Relaxed structures from a DFT study of these cases:
- a 2-atom Pt cluster on TiN(111), with a full layer of F in the places of the next N
- a single Pt adatom on TiN(111), with a full layer of F in the places of the next N
- a 3-atom Pt cluster on TiN(111), with a full layer of F in the places of the next N

They can include metastable forms and reference structures, such as a clean host or a free molecule. Learned potentials proposed many of the starting structures, and made any amorphous part.

A slab (F12N36O12Pt3Ti48), relaxed in PBEsol with the first 48 atoms held:
111
Lattice="10.3475 0 0 -5.1737 8.9612 0 0 0 27.9" pbc="T T F"
O 1.725 0 2
O 6.898 0 2
O -0.862 1.494 2
O 4.311 1.494 2
O 1.725 2.987 2
O 6.898 2.987 2
O -0.862 4.481 2
O 4.311 4.481 2
O -3.449 5.974 2
O 1.725 5.974 2
O -0.862 7.468 2
O 4.311 7.468 2
Ti 3.449 0 2.95
Ti 8.623 0 2.95
Ti 0.862 1.494 2.95
Ti 6.036 1.494 2.95
Ti -1.725 2.987 2.95
Ti 3.449 2.987 2.95
Ti 0.862 4.481 2.95
Ti 6.036 4.481 2.95
Ti -1.725 5.974 2.95
Ti 3.449 5.974 2.95
Ti -4.312 7.468 2.95
Ti 0.862 7.468 2.95
N 0 0 4.17
N 5.174 0 4.17
N 2.587 1.494 4.17
N 7.761 1.494 4.17
N 0 2.987 4.17
N 5.174 2.987 4.17
N -2.587 4.481 4.17
N 2.587 4.481 4.17
N 0 5.974 4.17
N 5.174 5.974 4.17
N -2.587 7.468 4.17
N 2.587 7.468 4.17
Ti 1.725 0 5.389
Ti 6.898 0 5.389
Ti -0.862 1.494 5.389
Ti 4.311 1.494 5.389
Ti 1.725 2.987 5.389
Ti 6.898 2.987 5.389
Ti -0.862 4.481 5.389
Ti 4.311 4.481 5.389
Ti -3.449 5.974 5.389
Ti 1.725 5.974 5.389
Ti -0.862 7.468 5.389
Ti 4.311 7.468 5.389
N 0.871 1.487 6.602
N 6.035 1.492 6.609
N -1.711 2.971 6.591
N 3.462 3.005 6.592
N 0.866 4.484 6.61
N 6.043 4.487 6.605
N -1.724 5.977 6.613
N 3.449 5.981 6.605
N -4.312 7.466 6.598
N 0.834 7.468 6.602
N -1.728 8.955 6.61
N 3.447 8.957 6.603
Ti 2.627 1.531 7.798
Ti 7.765 1.487 7.833
Ti 0.021 2.974 7.825
Ti 5.188 3 7.832
Ti -2.548 4.443 7.801
Ti 2.6 4.49 7.837
Ti 2.532 7.468 7.797
Ti 5.16 0.014 7.855
Ti -0.007 5.959 7.859
Ti 5.188 6.007 7.856
Ti -2.635 7.463 7.873
Ti 5.187 8.928 7.853
N 1.729 0.022 9.007
N -0.858 1.489 9.017
N 4.309 1.483 9.047
N 6.891 2.979 9.049
N 4.317 4.49 9.034
N 6.907 5.951 9.015
N 4.297 7.469 9.006
N 6.91 0.001 9.062
N 1.717 2.993 9.055
N -0.858 4.49 9.056
N 1.739 5.974 9.059
N -0.889 7.467 9.076
Ti 0.861 1.42 10.094
Ti -1.717 2.991 10.101
Ti 3.452 2.974 10.106
Ti 6.051 4.534 10.086
Ti 3.501 6.027 10.102
Ti 3.522 8.921 10.104
Ti 6 1.462 10.182
Ti 0.838 4.52 10.199
Ti -1.793 6.001 10.192
Ti 0.844 7.469 10.19
Ti -1.793 8.953 10.166
F -0.105 0.197 11.332
F 7.804 1.522 11.31
F 2.499 1.592 11.342
F -0.004 2.916 11.314
F 5.169 3.062 11.318
F 2.673 4.448 11.319
F 7.687 4.359 11.331
F 2.724 7.479 11.33
F 5.132 5.87 11.389
Pt -0.003 6.022 12.013
Pt -0.038 8.885 12.037
Pt -2.312 7.446 12.189
Ti 5.971 6.611 13.308
F 4.415 7.431 13.452
F 6.025 4.883 13.659
F -3.492 7.263 14.7

A slab (F12N36O12Pt3Ti48, net moment 0.2 μB), relaxed in r2SCAN+rVV10 with the first 48 atoms held:
111
Lattice="10.3475 0 0 -5.1737 8.9612 0 0 0 27.9" pbc="T T F"
O 1.725 0 2
O 6.898 0 2
O -0.862 1.494 2
O 4.311 1.494 2
O 1.725 2.987 2
O 6.898 2.987 2
O -0.862 4.481 2
O 4.311 4.481 2
O -3.449 5.974 2
O 1.725 5.974 2
O -0.862 7.468 2
O 4.311 7.468 2
Ti 3.449 0 2.95
Ti 8.623 0 2.95
Ti 0.862 1.494 2.95
Ti 6.036 1.494 2.95
Ti -1.725 2.987 2.95
Ti 3.449 2.987 2.95
Ti 0.862 4.481 2.95
Ti 6.036 4.481 2.95
Ti -1.725 5.974 2.95
Ti 3.449 5.974 2.95
Ti -4.312 7.468 2.95
Ti 0.862 7.468 2.95
N 0 0 4.17
N 5.174 0 4.17
N 2.587 1.494 4.17
N 7.761 1.494 4.17
N 0 2.987 4.17
N 5.174 2.987 4.17
N -2.587 4.481 4.17
N 2.587 4.481 4.17
N 0 5.974 4.17
N 5.174 5.974 4.17
N -2.587 7.468 4.17
N 2.587 7.468 4.17
Ti 1.725 0 5.389
Ti 6.898 0 5.389
Ti -0.862 1.494 5.389
Ti 4.311 1.494 5.389
Ti 1.725 2.987 5.389
Ti 6.898 2.987 5.389
Ti -0.862 4.481 5.389
Ti 4.311 4.481 5.389
Ti -3.449 5.974 5.389
Ti 1.725 5.974 5.389
Ti -0.862 7.468 5.389
Ti 4.311 7.468 5.389
N 3.444 0.001 6.613
N 8.629 0.002 6.625
N 0.862 1.476 6.601
N 6.028 1.52 6.59
N -1.721 2.985 6.621
N 3.446 2.991 6.616
N 0.855 4.478 6.614
N 6.042 4.485 6.621
N -1.719 5.956 6.598
N 3.439 6 6.596
N -4.308 7.47 6.623
N 0.862 7.469 6.619
Ti 5.191 0.043 7.792
Ti 7.72 1.494 7.817
Ti 2.594 4.53 7.801
Ti 5.133 5.979 7.795
Ti 0.036 0.015 7.908
Ti 2.54 1.501 7.872
Ti 0.03 2.919 7.862
Ti 5.163 3.001 7.879
Ti -2.547 4.501 7.897
Ti -0.044 5.971 7.879
Ti -2.54 7.4 7.856
Ti 2.575 7.482 7.887
N 1.71 3.01 9.021
N -0.856 7.508 9.025
N -3.422 8.914 9.036
N 6.92 0.008 9.08
N 4.313 1.489 9.059
N 9.452 1.506 9.06
N 6.902 3.004 9.086
N -0.848 4.447 9.052
N 4.294 4.47 9.085
N 1.726 5.974 9.081
N 6.868 5.981 9.052
N 4.324 7.475 9.115
Ti 3.417 0.013 10.104
Ti 3.334 2.937 10.142
Ti 0.853 4.453 10.079
Ti 0.799 7.486 10.104
Ti 8.694 0.104 10.236
Ti 6.085 1.487 10.189
Ti -1.714 2.981 10.16
Ti 6.043 4.568 10.152
Ti 3.513 5.96 10.231
Ti -4.276 7.454 10.194
F 2.746 1.466 11.347
F 5.041 2.878 11.313
F 2.509 7.41 11.347
F 2.496 4.452 11.379
F -0.003 6.063 11.405
F -2.435 7.559 11.423
F -0.03 8.927 11.386
F 5.165 8.86 11.355
F 0.092 3.125 11.47
Pt 5.342 5.918 12.1
Pt 7.763 1.558 12.195
Pt 7.427 4.255 12.394
Ti -1.564 6.181 12.726
Ti -0.801 3.058 13.227
F -0.305 4.91 13.655
F -2.003 7.169 14.114
F -0.507 2.2 14.742
